Simulation summary

With strained cells' levels (r2SCAN, without spin-orbit coupling), we obtain for ordered ZnSe0.8S0.2 in R3m, No. 160 a valence-band deformation potential of 2.4 eV.